V4NiCuO12 (space group C2)
functional: r2SCAN+U and HSE06
frequency of the highest polar LO mode: 1041 cm-1

rhodochrosite (manganese carbonate)
functional: PBEsol+U
frequency of the highest polar LO mode: 1544 cm-1